First-principles data

| compound | space group | system | method | remark | result |
|---|---|---|---|---|---|
| methylated amorphous SiO2 (a model of SiOCH), with 2.8 Si-CH3 and 1.4 OH per nm² | - | reaction [C7H5O2]* + Ru(EtCp)2 → EtCp* + [C7H5O2]Ru(EtCp) (Ru(EtCp)2 = bis(ethylcyclopentadienyl)ruthenium) at a full inhibitor layer of benzoic acid (bound by PhCOOH + OH* → C7H5O2* + H2O; 0.7 per nm²), 1.45 nm² cell | r2SCAN+rVV10 | not checked against measurements; a higher saddle may lie on the way; from a constrained structure, not a true saddle; one patch of a glass that a learned potential made; the slab may have a lower form | transition-state energy (relative to the separated reactants) 3.26 eV; activation barrier (from the adsorbed state) 4.05 eV |
| (2×1)-reconstructed Si(100) surface with each dimer atom capped by one H | - | O atom (in H2O, which has no bond to the surface; bonded to 2 H; donating an H bond to O) of reacted H2O2 (split into O (on Si) and H2O (with no bond to the surface)), adsorbed at a surface density of 0.85 × 10¹⁴ per cm² | r2SCAN on r2SCAN+rVV10 geometries | other products may be lower | Bader charge of O (ground state) -1.25 e; Bader charge of O (with the core hole, counting its charge) -0.87 e; adsorbate's gain of Bader electrons with the core hole (which overstates the charge transfer) 0.11 |
| NHNH(a) → NHN(a) + H(a) on the Ru(0001) facet | - | - | harmonic transition-state theory on optB88-vdW//rev-vdW-DF2 | the same calculation in rev-vdW-DF2 missed its lab check on barriers | log10 of the forward rate constant in s⁻¹ (200 °C) 3.7; log10 of the forward rate constant in s⁻¹ (300 °C) 5.4; log10 of the forward rate constant in s⁻¹ (400 °C) 6.6; log10 of the backward rate constant in s⁻¹ (300 °C, per site at unit coverages) 2.7; log10 of the reaction probability per collision from the gas (300 °C) 0.0 |
| amorphous HfO2 with 6.7 OH per nm² | - | reaction O-H* + Hf(NMe2)4 → O-Hf(NMe2)3* + HNMe2 (Hf(NMe2)4 = tetrakis(dimethylamido)hafnium) at a full inhibitor layer of acetylacetone (enol) (bound by Hacac + OH* → C5H7O2* + H2O; 3.3 per nm²), 1.19 nm² cell | r2SCAN+rVV10 | not checked against measurements; a surface atom is drawn up, over an unknown barrier; from a constrained structure, not a true saddle; one patch of a glass that a learned potential made; the top may be a constrained point on the way into the layer; the true top may be higher | transition-state energy (relative to the separated reactants) 1.38 eV; activation barrier (from the adsorbed state) 2.12 eV; shift of the transition-state energy by the inhibitor (inhibited less uninhibited surface, each at its best site) 3.44 eV |
| low-density non-crystalline InGaZnO₄ (mass density 5.24 g/cm³) | - | Zn atom (bonded to 4 O; 2.83 Å from the defect) at interstitial H (charge -1; as H on metal; nearest metals In at 1.8 Å, In at 1.9 Å, Zn at 2.8 Å, Zn at 3.0 Å and Zn at 3.3 Å) | r2SCAN meta-GGA | such values missed their lab check; a learned potential made the glass; usually not the lowest form at this charge; includes a lasting rearrangement of the glass; the sign means little, as η is near 1 | quadrupole coupling C_Q of ⁶⁷Zn -22.7 MHz; field-gradient asymmetry η 0.96 |
| hexafluoroacetylacetone (enol) adsorbed on W(110), with half a layer of O in threefold hollows (2×1) | - | molecular adsorption, coverage 0.88 nm⁻² | vdW-DF2 | - | shortest bond from adsorbate O to surface W 2.18 Å |
| Ag | Fm-3m | - | PBEsol + non-self-consistent spin-orbit coupling on rescaled r2SCAN geometries | not checked against measurements | bulk ballistic conductance per area at 300 K (along [110]) 0.925 ×10¹⁵ S/m² |
| a-Si₃N₄ with 4.3 NH₂/nm² and 4.3 NH/nm² | - | Mo(CO)6 adsorbed on a full inhibitor layer of trichloro(propyl)silane (bound by Si(nPr)Cl3 + H* → SiC3H7Cl2* + HCl; 2.6 per nm²), 1.16 nm² surface unit cell, gas-phase pressure of 10 Pa | transition-state theory on HSE06-D3(BJ)//r2SCAN+rVV10 | not checked against measurements; one patch of a glass that a learned potential made; the slab has a lower form; with estimated vibrations | log10 of the equilibrium fractional coverage by the intact molecule, ignoring reactions (250 °C) -7.0 |
| bare α-Al2O3(0001) | - | ordered monolayer of the thiol C12H23F3S (R-SH → RS* + H*, R = 12,12,12-trifluorododecyl, H* on a surface anion), 3.41 molecules per nm², 2 per cell | rev-vdW-DF2 | this kind of calculation missed its lab check; such changes were mostly too negative | change in work function on coating (the step in the vacuum level, with no band bending) 2.31 eV |
| gaseous ZrCl3(NC4H8) | - | NC4H8: pyrrolidino | PBE0-D3(BJ) | - | dipole moment 3.99 D; HOMO energy -7.38 eV; calculated HOMO-LUMO gap 5.42 eV; zero-point energy 321.8 kJ/mol; standard entropy at 298 K 474 J/(mol K); harmonic wavenumber of the strongest infrared band 1014 cm-1 |
| a single B adatom on Mo(110) | - | - | r2SCAN+rVV10 | not checked against measurements | adsorption energy from the free atom (negative if bound) -6.334 eV |
| single gas-phase pair of neutral Ru and In atoms | - | ΔE = E_pair − ΣE_atom, lowest electronic state identified | scalar-relativistic LDA | not checked against measurements | interaction energy (2.4 Å apart) -3.019 eV |